Computed values

2H-WS2 (P63/mmc) with Sb on 1% of the S sites (3.7×10²⁰ cm⁻³), bulk layered crystal, periodic array of neutral dopants, at the undoped r2SCAN+rVV10 lattice, no spin-orbit coupling by LAK on r²SCAN+rVV10 geometries (remark: not checked against measurements) -> E_C at 0.25 of K→H minus E_CBM (undoped host) 0.163 eV, Δ(E_valley − E_CBM) on doping for the conduction valley at fraction 0.25 from K toward H 0.020 eV
W-site-doped 2H-WS₂ (P63/mmc) with an atomic ratio Ti/(W + Ti) of 4.17% (7.7×10²⁰ cm⁻³), layered crystal in bulk form, neutral dopant superlattice, r2SCAN+rVV10 cell parameters of the undoped host, SOC excluded by r²SCAN on r²SCAN+rVV10 geometries (remark: not checked against measurements; its carriers just fill a band of the ordered array, and might be free in a random alloy) -> E_C at 0.25 of K→H minus E_CBM (undoped host) 0.168 eV, Δ(E_valley − E_CBM) on doping for the conduction valley at fraction 0.25 from K toward H 0.007 eV